crystal, space group, case, method, density of states within about 0.4 eV of the Fermi level [states/eV per atom]
La₄SnSb₂, I-42d, "neutral vacant Sb site, supercell of 28 atoms", HSE06, 0.862